Simulation summary

(100)-oriented Mo6 Nb1 W3 surface in P21/m, 14.9 Å slab / HSE06 (remark: doubtful: it includes the strain energy of another functional's geometry) / γ_surf 3.54 J m⁻²
(11-20)-oriented Ag1 As2 Rb5 surface in R-3m, 8.9 Å slab / PET-OMat-S (machine-learned potential) / γ_surf 0.23 J m⁻²
C1 Mo3 N3 Ta3 in P4mm, vanadium replacing Mo (next to 2 N), 1/12 substitution / MACE-MPA-0 (machine-learned potential) / ΔE_sub -0.48 eV
(100)-oriented Ag2 Au5 Pd2 surface in C2/m, 8.5 Å slab / PBEsol / N(E) within ~0.2 eV of E_F 0.272 states/eV per atom
(100)-oriented ordered In0.6Al0.4P0.2As0.8 surface in Imm2, 8.3 Å slab / PBEsol / ionisation energy 5.11 eV
Ir1 Pt2 Sc4 Zn1 in R-3m, neutral antisite Sc on the Pt sublattice, relative to the pure elements, supercell of 32 atoms / vdW-DF3-opt2 (remark: doubtful: it includes the strain energy of another functional's geometry) / defect formation energy 3.08 eV
As1 In4 N1 P2 in Pmm2, S replacing P, 1/8 substitution / HSE12 / N(E) within ~0.4 eV of E_F 0.085 states/eV per atom
(11-20)-oriented Ir1 Pd5 surface in P-6m2, 6.8 Å slab / r2SCAN+SOC / theoretical energy band gap 0.00 eV
(11-20)-oriented Hg1 Sn1 Sr1 surface in P63mc, 4.9 Å slab / PBEsol / ionisation energy 3.22 eV
Al1 Mo2 O8 Tl1 in P-3m1, neutral vacancy on the O sublattice (2-fold site), 36-atom simulation cell / HISS / theoretical energy gap between occupied and unoccupied states 2.781 eV
ordered Hf0.6Ti0.4Se2 in C2/m, sheet, 2L / r2SCAN+D3(BJ) / electron affinity (EA) 5.42 eV
Ge1 Ru2 Ta1, (100) film, thickness: approx. 8 Å, indexing: ordered cell / HSE06 / WF 4.62 eV
As1 Hf1 in Cmcm / HISS / theoretical energy band gap 0.00 eV
(010)-oriented As1 Ga1 In2 P2 surface in Cm, 10.2 Å slab / r2SCAN / γ_surf 0.68 J m⁻²
Mg2 O7 Zn5 in C2/m, Al replacing Zn (site 1 of 3), 1/15 substitution / TM (remark: doubtful: it includes the strain energy of another functional's geometry) / ΔE_sub -2.04 eV
N2 Ti1 Zr2 in C2/m / SevenNet-l3i5 (machine-learned potential) / formation energy per atom -1.47 eV atom⁻¹
ordered Ta0.125Nb0.875As0.25P0.75 in Cm, neutral vacancy on the As sublattice (next to 6 Nb), 32-atom simulation cell / r2SCAN / mean outward NN displacement Δr around the defect -0.010 angstrom / displacement d_max of the most displaced host atom 0.056 angstrom
Cs2 F4 In1 K1 in Cm / PBEsol / mean electronic dielectric constant ε_∞ 2.764 / n_avg (long-wavelength limit, mean over directions) 1.663
Al1 Ga1 S3 in Cmc21, sheet, 2L / PBEsol+D3 / conduction-band effective mass 0.32 m_e
Ir3Si in I4/mcm, Zn substituting for Si, 1 in 8 / rev-vdW-DF2 (remark: doubtful: it includes the strain energy of another functional's geometry) / ΔE_sub 2.04 eV
Cr1 Ir2 Rh1 in I4/mmm / PET-OMat-S (machine-learned potential) (remark: without LO-TO splitting) / highest optical phonon frequency at Γ 238 1/cm
In3 Ir1 Rh2 in Cmmm / GAM / N(E) within ~0.4 eV of E_F 0.365 states/eV per atom
Fe2 O7 P2 in C2/m, neutral vacancy on the O sublattice (site 1 of 3), 33-atom simulation cell / r2SCAN / total magnetic moment per cell 24 μ_B / maximum site-projected spin moment 3.640 μ_B
(100)-oriented B1 Cr1 W1 surface in Immm, 7.6 Å slab / TASK / N(E) within ~0.2 eV of E_F 0.646 states/eV per atom
(010)-oriented Br3 Cd1 Tl1 surface in Pnma, 6.1 Å slab / N12 / electron affinity (EA) 3.15 eV
Au1 Pd2 in I4/mmm, neutral interstitial B atom, 27-atom simulation cell / r2SCAN / displacement d_max of the most displaced host atom 0.114 angstrom
CaScPt2Al in I-4m2, neutral H interstitial, 25-atom cell / r2SCAN / N(E) within ~0.4 eV of E_F 0.505 states/eV per atom
Ba4 I2 Pd1 Se1 in P2/m / HSE06 / N(E) within ~0.4 eV of E_F 0.590 states/eV per atom
(001)-oriented Ba1 Hf1 Se3 surface in Cmcm, 13.0 Å slab / HSE06 / γ_surf 0.37 J m⁻²
Al2 Co1 Cu1 Ni1 in P3m1, neutral Co interstitial, 30-atom simulation cell / LDA / N(E) within ~0.4 eV of E_F 0.619 states/eV per atom
(100)-oriented Ba1 P2 Rh1 Ru1 surface in I-4m2, 7.9 Å slab / HSE06 (remark: doubtful: it includes the strain energy of another functional's geometry) / γ_surf 1.38 J m⁻²
TiVO4 in P-1, S substituting for O (site 3 of 4), 1 in 24 / HSE06 (remark: doubtful) / theoretical largest E_g near the Fermi energy 2.427 eV